{"compound": "Al(CH3)2Cl on Mo(321)", "method": "rev-vdW-DF2", "remark": "some starts fell apart, so it may be short-lived", "vibrational zero-point energy change accompanying adsorption [eV]": -0.02, "adsorbate net charge from Bader charge analysis [e]": -0.35, "adsorbate-induced work function change, one adsorbate per 1.11 nm² [eV]": -0.21, "highest harmonic wavenumber of the adsorbate [cm-1]": 3002}
{"compound": "Ru(EtCp)2 adsorbed on Ru(10-15)", "method": "rev-vdW-DF2", "vibrational zero-point energy change accompanying adsorption [eV]": -0.26, "adsorbate net charge from Bader charge analysis [e]": -0.53, "adsorbate-induced work function change, one adsorbate per 1.69 nm² [eV]": -1.12, "highest harmonic wavenumber of the adsorbate [cm-1]": 3144}
{"compound": "NiCp(NO) adsorbed on Ni/Si-terminated NiSi(010) (axes b < a < c)", "method": "rev-vdW-DF2", "vibrational zero-point energy change accompanying adsorption [eV]": -0.03, "adsorbate net charge from Bader charge analysis [e]": -1.59, "adsorbate-induced work function change, one adsorbate per 1.16 nm² [eV]": -0.63, "highest harmonic wavenumber of the adsorbate [cm-1]": 3157}
{"compound": "CH3CCH* on Si-terminated TiSi2(021) (C49 phase, cell with a < c < b)", "method": "rev-vdW-DF2", "vibrational zero-point energy change accompanying adsorption [eV]": 0.08, "adsorbate net charge from Bader charge analysis [e]": -1.49, "adsorbate-induced work function change, one adsorbate per 1.36 nm² [eV]": -0.36, "highest harmonic wavenumber of the adsorbate [cm-1]": 3004}
{"compound": "Mo(N(CH3)2)4 adsorbed on Mo/Si-terminated tetragonal MoSi2(110)", "method": "rev-vdW-DF2", "vibrational zero-point energy change accompanying adsorption [eV]": 0.12, "adsorbate net charge from Bader charge analysis [e]": -0.53, "adsorbate-induced work function change, one adsorbate per 1.61 nm² [eV]": -1.10, "highest harmonic wavenumber of the adsorbate [cm-1]": 3025}